DFT results

The reaction Ge2H6(g) + Cl* → GeH3* + GeH3Cl(g) (exchange with a surface group; the two bonds swap partners) at a surface Ge atom next to Si on Cl-covered Si(001)-2×1 (2.36 nm² surface cell) was studied in ωB97M-V//r2SCAN+rVV10 (remark: not checked against measurements; includes a rearrangement after desorption), where its desorption energy of the gas-phase product equals 0.10 eV.
Within rev-vdW-DF2//r2SCAN+rVV10, the reaction O-Hf(NEtMe)3* + HCOOH → O-Hf(NEtMe)2(O2CH)* + HNEtMe (co-reactant's ligand exchange; following O-H* + Hf(NEtMe)4 → O-Hf(NEtMe)3* + HNEtMe; the grafted Hf is bonded to one O and one OH of the surface) on α-cristobalite SiO<sub>2</sub>(101) terminated by 4.9 non-geminal single silanol groups per nm² (1.63 nm² surface cell) (remark: not checked against measurements; includes a rearrangement after desorption; other bonds change too) is found to have a desorption energy of the gas-phase product of -0.14 eV.
The reaction O-Hf(C5H5)(NMe2)2* + H2O → O-Hf(C5H5)(NMe2)(OH)* + HNMe2 (co-reactant's ligand exchange; following O-H* + HfCp(NMe2)3 → O-Hf(C5H5)(NMe2)2* + HNMe2; the grafted Hf is bonded to two O of the surface) on hydroxylated m-HfO<sub>2</sub>(-111) with 2.3 terminal and 2.3 bridging OH groups per nm² (1.31 nm² surface cell) was studied in rev-vdW-DF2//r2SCAN+rVV10 (remark: not checked against measurements; includes a rearrangement after desorption), where its desorption energy of the gas-phase product equals -1.05 eV.
The etch step *NiCl + *Cl → NiCl2(g) (the Ni is an adatom, and takes Cl from the terrace) on NiAl(110) surface carrying 1.1 Cl atoms per nm² on its terrace (0.92 nm² surface cell) was studied in rev-vdW-DF2//r2SCAN+rVV10 (remark: not checked against measurements; a structure isn't fully relaxed; the open-shell product is less sure), where its desorption energy of the volatile product equals 2.96 eV.
The etch step (*N)2(*NH)Si(OH) + HF(g) + H2O(g) → (*N)2SiF(OH)···*NH2 + H2O(g) (HF adding across the Si-N back bond (to *NH), with H2O as the proton's relay) on β-Si3N4(0001) with 6.0 NH2 and 6.0 NH per nm² (1.50 nm² cell) was studied in HSE06-D3(BJ)//r2SCAN+rVV10 with a CCSD(T) cluster correction (remark: not checked against measurements; a better way to the gas may need less), where its desorption energy E<sub>des</sub> of the volatile product equals 0.64 eV.
Within RPBE//r2SCAN+rVV10, the etch step (*Si)3SiH + I(g) → (*Si)3Si• + HI(g) (I• taking H) on hydrogen-terminated silicon (111) with one Si-H bond per top-layer atom (1.15 nm² surface cell) (remark: not checked against measurements; the product is barely a minimum) is found to have a desorption energy E<sub>des</sub> of the volatile product of -0.07 eV.
The etch step *MoO2F + *F → MoO2F2(g) (the Mo is an adatom, and takes F from the terrace) on Mo(110) with 3.6 F per nm² on its terrace (1.12 nm² cell) was studied in r2SCAN+rVV10 (remark: not checked against measurements), where its desorption energy of the volatile product equals 4.37 eV and its desorption energy of the gaseous product from its lowest adsorbed form found equals 4.56 eV.
The etch step *GaF + *N + HF(g) + H2O(g) → *GaF-F + *N-H + H2O(g) (HF splitting its H-F bond over GaF and N, with H2O as the proton's relay) on GaN(10-10), with one F on each top Ga and one H on each top N (0.99 nm² surface cell) was studied in RPBE//r2SCAN+rVV10 (remark: not checked against measurements; includes a rearrangement after desorption), where its desorption energy of the volatile product equals -1.38 eV.
The etch step *RuO3 + *F → RuO3F(g) (the Ru is an adatom, and takes F from the terrace) on Ru(0001) with a terrace F density of 4.0 per nm² (1.01 nm² surface cell) was studied in rev-vdW-DF2//r2SCAN+rVV10 (remark: not checked against measurements; its electronic state is in doubt; other bonds change too; the open-shell product is less sure; the path was followed in a higher electronic state), where its desorption energy of the volatile product equals 5.11 eV.
Within RPBE//r2SCAN+rVV10, the etch step (*Ge)GeCl3 + *Ge-Cl → *Ge-*Ge + GeCl4(g), where the two that stay were already bonded before the step (GeCl4 leaving, with a neighbour's Cl; once the site has reacted with 2 Cl2) on Ge(100)-(2×1), with one Cl on each dimer atom (1.28 nm² cell) (remark: r2SCAN+rVV10 missed its lab check on desorption; includes a rearrangement after desorption; includes the strain of a crowded layer) is found to have a desorption energy of the volatile product of -1.20 eV.
Within RPBE//r2SCAN+rVV10, the reaction Mg(C5H5)2(g) + H* → MgC5H5* + C5H6(g) (exchange with a surface group; the molecule's C atom bonds to the surface group's H atom, and the rest of the molecule stays on the surface) at a surface N atom on H-covered AlN(000-1) (H on three top atoms in four, 1.00 nm² cell) (remark: not checked against measurements; includes a rearrangement after desorption) is found to have a desorption energy of the gas-phase product of -1.38 eV.
Within RPBE//r2SCAN+rVV10, the reaction O-H* + O-Sn(NMe2)3* → (O)2Sn(NMe2)2* + HNMe2 (later ligand exchange; following O-H* + Sn(NMe2)4 → O-Sn(NMe2)3* + HNMe2; the grafted Sn is bonded to one O and one OH of the surface) on hydroxylated (010) surface of β-Ga<sub>2</sub>O<sub>3</sub> with terminal and bridging OH densities of 5.8 and 5.8 nm⁻², respectively (1.37 nm² surface cell) (remark: not checked against measurements) is found to have a desorption energy of the gas-phase product of 0.35 eV.
Within ωB97M-V//r2SCAN+rVV10, the reaction SiH2Cl* + H* → SiH2* + HCl(g) (elimination from an adsorbed fragment; the group's Cl leaves with the other site's H, and its Si atom bonds to that site) at an atom of a step's edge and a top atom bonded to it (C-SiH2Cl and Si-H) on stepped 4H-SiC(0001) surface with bilayer steps, H-terminated except at the reaction site (2.62 nm² surface cell) (remark: not checked against measurements) is found to have a desorption energy of the gas-phase product of 0.18 eV.
Within HSE06-D3(BJ)//r2SCAN+rVV10, the reaction Cl* + H* → HCl(g) (recombinative desorption) at neighbouring atoms of two dimers in one row (Si-Cl and Si-H) on otherwise hydrogen-terminated silicon (001)-(2×1) with one arsenic atom just below the adsorption site (2.36 nm² surface cell) (remark: not checked against measurements) is found to have a desorption energy of the gas-phase product of 0.29 eV.
Within RPBE//r2SCAN+rVV10, the etch step *RhBr2 + *Br → RhBr3(g) (the Rh is an adatom, and takes Br from the terrace) on Rh(111) with 4.0 Br per nm² on its terrace (0.99 nm² cell) (remark: not checked against measurements; its electronic state is in doubt; r2SCAN+rVV10's magnetism here may be an artefact; the open-shell product is less sure; the product is barely a minimum) is found to have a desorption energy of the volatile product of 2.39 eV.
Within RPBE//r2SCAN+rVV10, the ligand transfer F* + SiCl(CH3)3 → Cl* + SiF(CH3)3, which hands Cl to a top La atom (originally bonded to 9 F) on (0001)-oriented LaF<sub>3</sub> surface (1.33 nm² surface cell) (remark: not checked against measurements; includes a rearrangement after desorption) is found to have a desorption energy of the volatile product of -1.31 eV.
The etch step *NbOF2 + *F → NbOF3(g) (the Nb is an adatom, and takes F from the terrace) on Nb(110) with a terrace F density of 7.3 per nm² (1.23 nm² surface cell) was studied in rev-vdW-DF2//r2SCAN+rVV10 (remark: not checked against measurements), where its desorption energy of the volatile product equals 2.54 eV and its desorption energy of the gaseous product from its lowest adsorbed form found equals 2.87 eV.
Within ωB97M-V//r2SCAN+rVV10, the reaction O-H* + Zr(NEtMe)4 → O-Zr(NEtMe)3* + HNEtMe (first ligand exchange) on OH-terminated α-Al<sub>2</sub>O<sub>3</sub>(0001) with a bridging-OH coverage of 15.3 per nm² (1.37 nm² surface cell) (remark: not checked against measurements; includes a rearrangement after desorption; other bonds change too) is found to have a desorption energy of the gas-phase product of -1.04 eV.